Relaxed structures from a DFT study of a free-standing (001) film of 6 cation layers cut from θ (C2/m) Al2O3; indexed on a 11.8 × 2.9 × 5.6 Å cell, 2×1 cell, with 2 × (O replaced by NH) on each face per 34 Å² cell

They can include metastable forms, forms that only their symmetry keeps from distorting, and reference structures, such as a clean host or a free molecule. Many lattices were held, and may come from another functional. Learned potentials proposed many of the starting structures, and made any amorphous part.

A film (24 Al, 4 H, 4 N and 32 O atoms), relaxed in r2SCAN+rVV10:
64
Lattice="5.8074 0 0 1.4518 5.8857 0 0 0 31.5" pbc="T T F"
H 5.74 2.778 7.014
H 4.26 5.637 7.388
N 5.731 2.516 7.998
O 2.885 3.432 8.233
N 2.873 0.158 8.325
Al 4.447 1.145 8.599
Al 1.289 1.178 8.61
O 7.225 5.802 8.746
Al 4.292 3.865 9.233
Al 1.562 4.001 9.29
O 1.451 2.148 10.095
O 4.318 2.114 10.097
O 5.782 4.193 10.469
O 2.91 4.193 10.66
Al 2.891 2.327 11.34
Al 5.792 2.309 11.324
O 2.895 0.475 11.606
O 5.789 0.468 11.617
Al 2.894 5.448 11.92
Al 5.789 5.406 11.853
O 1.425 2.702 12.469
O 4.357 2.708 12.465
O 2.89 5.048 13.622
O 5.794 5.043 13.586
Al 1.437 2.268 14.164
Al 4.346 2.267 14.156
O 2.892 1.323 14.421
O 5.795 1.319 14.429
Al 1.434 5.369 14.738
Al 4.346 5.366 14.738
O 1.438 3.554 15.409
O 4.344 3.553 15.397
O 2.89 5.54 16.103
O 5.796 5.539 16.091
Al 2.888 3.727 16.762
Al 5.8 3.724 16.762
O 2.891 1.884 17.079
O 5.795 1.888 17.071
Al 1.436 0.94 17.343
Al 4.346 0.939 17.336
O 4.344 4.046 17.877
O 1.44 4.051 17.913
O 1.426 0.5 19.035
O 4.357 0.506 19.032
Al 4.34 3.648 19.58
Al 1.445 3.689 19.647
O 2.888 2.734 19.893
O 5.801 2.741 19.883
Al 2.892 0.882 20.16
Al 5.798 0.9 20.176
O 4.324 4.902 20.84
O 1.453 4.901 21.031
O 1.465 1.096 21.403
O 4.332 1.061 21.405
Al 5.672 5.093 22.208
Al 2.941 5.231 22.269
O 5.816 3.292 22.754
Al 4.493 2.029 22.891
Al 1.336 2.066 22.901
N 2.91 3.051 23.177
O 4.351 5.663 23.267
N 5.861 0.692 23.502
H 2.975 3.457 24.114
H 5.852 0.43 24.486

A film (24 Al, 4 H, 4 N and 32 O atoms), relaxed in r2SCAN+rVV10:
64
Lattice="5.8074 0 0 1.4518 5.8857 0 0 0 31" pbc="T T F"
H 5.771 2.762 6.996
H 4.289 5.623 7.373
N 5.762 2.501 7.979
O 2.913 3.42 8.215
N 2.901 0.142 8.31
Al 4.475 1.133 8.582
Al 1.317 1.163 8.593
O 1.445 5.788 8.73
Al 4.317 3.858 9.218
Al 1.587 3.985 9.27
O 1.478 2.135 10.077
O 4.344 2.103 10.079
O 5.808 4.181 10.452
O 2.936 4.181 10.642
Al 2.917 2.315 11.321
Al 5.818 2.298 11.305
O 2.921 0.463 11.588
O 5.815 0.457 11.599
Al 5.816 5.395 11.835
Al 2.92 5.436 11.902
O 1.451 2.692 12.45
O 4.382 2.697 12.446
O 2.915 5.039 13.605
O 5.82 5.033 13.568
Al 1.461 2.256 14.144
Al 4.369 2.256 14.137
O 2.915 1.311 14.4
O 5.818 1.309 14.41
Al 1.459 5.361 14.719
Al 4.372 5.355 14.72
O 1.462 3.543 15.386
O 4.368 3.544 15.374
O 2.91 5.53 16.091
O 5.822 5.527 16.072
Al 2.906 3.716 16.74
Al 5.827 3.708 16.734
O 2.916 1.874 17.048
O 5.815 1.873 17.049
Al 1.461 0.935 17.331
Al 4.366 0.927 17.316
O 4.372 4.041 17.844
O 1.457 4.017 17.897
O 1.466 0.531 19.032
O 4.36 0.514 19.019
Al 4.375 3.612 19.526
Al 1.459 3.639 19.64
O 2.934 2.712 19.851
O 5.802 2.676 19.88
Al 2.929 0.922 20.13
Al 5.798 0.824 20.171
O 4.334 4.882 20.788
N 1.472 4.88 21.009
O 1.545 1.142 21.446
O 4.293 1 21.49
Al 5.722 4.979 22.031
Al 2.94 5.3 21.973
O 5.807 3.299 22.744
Al 4.569 1.967 22.973
Al 1.33 2.099 22.97
N 4.238 5.301 23.363
O 2.963 2.488 23.455
O 5.905 0.961 23.617
H 2.741 0.244 23.951
H 4.162 4.516 24.004

A film (24 Al, 4 H, 4 N and 32 O atoms), relaxed in r2SCAN+rVV10:
64
Lattice="5.8074 0 0 1.4518 5.8857 0 0 0 31.5" pbc="T T F"
H 2.851 2.759 7.014
H 7.177 5.62 7.39
N 2.842 2.498 7.997
O 5.801 3.417 8.233
N 5.789 0.14 8.328
Al 1.556 1.13 8.6
Al 4.204 1.16 8.61
O 4.332 5.785 8.747
Al 1.398 3.854 9.236
Al 4.475 3.982 9.288
O 1.425 2.1 10.098
O 4.366 2.131 10.094
O 2.889 4.177 10.47
O 5.825 4.177 10.659
Al 2.899 2.294 11.323
Al 5.805 2.312 11.339
O 2.897 0.453 11.617
O 5.81 0.46 11.605
Al 2.897 5.392 11.851
Al 5.809 5.432 11.918
O 1.464 2.693 12.467
O 4.339 2.687 12.466
O 2.9 5.027 13.584
O 5.807 5.031 13.62
Al 1.453 2.251 14.158
Al 4.35 2.252 14.16
O 2.902 1.302 14.43
O 5.805 1.308 14.416
Al 4.349 5.349 14.735
Al 1.455 5.353 14.735
O 1.454 3.536 15.406
O 4.35 3.538 15.398
O 2.899 5.526 16.087
O 5.81 5.522 16.095
Al 2.899 3.707 16.758
Al 5.813 3.715 16.763
O 2.901 1.866 17.08
O 5.807 1.875 17.07
Al 1.446 0.921 17.34
Al 4.358 0.923 17.328
O 1.458 4.041 17.907
O 4.352 4.04 17.876
O 1.431 0.478 19.036
O 4.374 0.472 19.018
Al 4.343 3.648 19.583
Al 1.472 3.682 19.641
O 2.904 2.712 19.859
O 5.814 2.757 19.87
Al 2.914 0.875 20.153
Al 5.802 0.925 20.164
O 4.306 4.887 20.872
O 1.475 4.833 21.082
O 4.37 1.024 21.358
O 1.468 1.113 21.384
Al 5.685 4.935 22.142
Al 2.913 5.371 22.326
O 5.723 3.199 22.791
Al 1.33 2.102 22.903
Al 4.328 1.784 22.965
O 2.893 2.914 23.123
N 4.526 5.856 23.32
N 0.186 0.631 23.511
H 4.515 5.515 24.279
H 0.195 0.341 24.486
